Simulation summary

| Formula | Functional | Remark | Log10 of the desorption rate constant in s⁻¹ (200 °C) | Log10 of the desorption rate constant in s⁻¹ (300 °C) | Log10 of the desorption rate constant in s⁻¹ (400 °C) |
|---|---|---|---|---|---|
| CH2NH adsorbed on Sc/Si-terminated ScSi(010) (axes c < a < b) | detailed balance with unit sticking on RPBE//rev-vdW-DF2 | the same calculation in rev-vdW-DF2 missed its lab check on binding energies | 4.7 | 6.8 | 8.2 |
| Al(C2H5)2Cp adsorbed on Al/Ni-terminated NiAl(110) | detailed balance with unit sticking on r2SCAN+rVV10//rev-vdW-DF2 | the same calculation in rev-vdW-DF2 missed its lab check on binding energies; some starts fell apart, so it may be short-lived | 1.2 | 4.3 | 6.5 |